First-principles data

Formula, Space group, Theory, g(EF) [per eV per atom]
BaRh2Ge2, "Fddd, #70", DFT-r2SCAN, 0.56
FeCo, "Imma, #74", DFT-r2SCAN, 0.46
Sc2Sn5, Pmmn, DFT-r2SCAN, 0.39
Ti3Cr2Ge3, "P63/mcm, #193", DFT-r2SCAN, 0.87